Computed values

tetragonal Zr2PdAu (P4/mmm), Cu_Au defect, 1 in 8 by GGA-PBEsol -> substitution energy 0.94 eV
triclinic Al2Ga4N2P3As (P1) by r²SCAN (remark: doubtful: the gap is so narrow that the bands may be inverted) -> hole mass (harmonic mean over directions) 0.264 m_e
monoclinic ScSe2(001) (C2/m), 5.2 Å film by HISS -> theoretical smallest direct gap 2.509 eV
tetragonal SrAg2GaGe (I4mm), Pb_Ag defect, 1 in 10 by GGA-PBEsol -> substitution energy 0.23 eV
Ba2Ga3Ge (P6/mmm) by vdW-DF-C09 (remark: doubtful: it includes the strain energy of another functional's geometry) -> energy of formation -0.64 eV per atom
Ca2Rh3Al (R-3m), neutral Rh-on-Al antisite, 24-atom cell by GGA-PBEsol -> density of states within about 0.4 eV of the Fermi level 0.715 states/eV per atom
monoclinic In5P3S3 (Pm), Pb_In defect (next to 1 P and 3 S), 1 in 15 by r2SCAN+rVV10 -> net spin moment of the cell 0.900 μB, largest spin moment on one atom 0.175 μB
monoclinic Sr2Nb2O7 (strontium pyroniobate) (C2/m), (110) surface plane, 11.2 Å film by rMS-RPBEl -> electron affinity 1.55 eV
monoclinic HfSnSe4 (P21/m), 2D slab, 2 layers by MS-B86bl -> electron affinity 5.00 eV
SrAgSi (P63/mmc) by GGA-PBEsol -> density of states within about 0.4 eV of the Fermi level 0.708 states/eV per atom
orthorhombic Hf2NbAl (Cmcm), H_i× defect, 32-atom cell by SOGGA11 -> density of states within about 0.4 eV of the Fermi level 0.905 states/eV per atom
triclinic TiSn2S2SeTe3 (P1) by MS-B86bl (remark: doubtful: it includes the strain energy of another functional's geometry) -> energy of formation -0.41 eV per atom
Bi2O2Se (C2/c), (001) surface, 8.6 Å film by r²SCAN -> electron affinity 3.78 eV
AuCrTe2 (R-3m), (10-10) surface, 3.4 Å film by HSE (remark: doubtful: it includes the strain energy of another functional's geometry) -> surface energy 0.48 J/m²
orthorhombic Cu3ZnAl2 (Imma) by HSE -> density of states within about 0.4 eV of the Fermi level 0.135 states/eV per atom
monoclinic Co2PdNi3(100) (C2/m), 8.2 Å film by PET-OMat-S (machine-learned potential) -> surface energy 1.81 J/m²
monoclinic Sc2Sb2Se3Te3 (Cm), 2D slab, 1 layer by PET-OMAD-S+D3(BJ) (machine-learned potential) -> cleavage energy 0.79 J/m²
Mg3Cd3STe5 (P3m1), neutral Cd vacancy (next to 3 S and 1 Te), 48-atom cell, from the pure elements by HSE (remark: doubtful: it includes the strain energy of another functional's geometry) -> defect formation energy 3.87 eV
orthorhombic Nb11W (Immm), V_Nb× defect (site 4 of 5), 36-atom cell, Nb-rich by HSE (remark: doubtful: it includes the strain energy of another functional's geometry) -> defect formation energy 3.00 eV
orthorhombic Mg2Zn5O7 (Imm2) by r²SCAN -> lattice constant a 3.224 Å, lattice constant b 22.51 Å, lattice constant c 4.554 Å
monoclinic AsP3 (Pm), 2D slab, 3 layers by DFT-LDA (remark: doubtful) -> electron affinity 4.22 eV
Ni10Au2In3Co (Pmmm) by GGA-PBEsol -> density 11.12 g/cm³, mean distance to the nearest neighbour 2.552 Å, lattice constant a 5.368 Å, lattice constant b 5.404 Å, lattice constant c 7.125 Å, mean distance from In to its 12 nearest neighbours 2.661 Å
tetragonal ZrTa2Ir9 (P4/mmm), Ir_Ta× defect, 24-atom cell, from the pure elements by r²SCAN -> defect formation energy 3.93 eV
tetragonal LaCo2BP (I4mm) by DFT-LDA -> density of states within about 0.4 eV of the Fermi level 0.626 states/eV per atom
trigonal SrCoSeO6(11-20) (P312), 7.3 Å film by r²SCAN -> largest spin moment on one atom 1.963 μB
rhombohedral Sr2AgO2Br(11-20) (R-3m), 4.0 Å film by GGA-PBEsol -> surface energy 0.58 J/m²
hexagonal HfMn2O3 (P-62c) by DFT-LDA (remark: doubtful: it includes the strain energy of another functional's geometry) -> energy of mixing from HfO and MnO in the P-62m structure -275.2 meV/atom
YZr2Zn9 (C2/m), Sc substituting for Zr, 1 in 6 by GGA-PBEsol -> density of states within about 0.4 eV of the Fermi level 0.664 states/eV per atom
trigonal Y3PdIn2Al3 (P31m), H_i× defect, 27-atom cell, from the pure elements by HSE (remark: doubtful: it includes the strain energy of another functional's geometry) -> defect formation energy 0.07 eV
monoclinic LiCu8 (C2/m) by GGA-PBEsol -> volume 11.3 Å³ per atom
Ti3NSe (Cmcm), Br substituting for Se, 1 in 6 by r2SCAN+SOC -> density of states within about 0.4 eV of the Fermi level 0.607 states/eV per atom
tetragonal V3B2 (P4/mbm), Er_V defect (12-fold site), 1 in 18 by GGA-PBEsol -> density of states within about 0.4 eV of the Fermi level 0.608 states/eV per atom, spin polarisation near the Fermi level -20.34 %, net spin moment of the cell 2.973 μB, largest spin moment on one atom 2.720 μB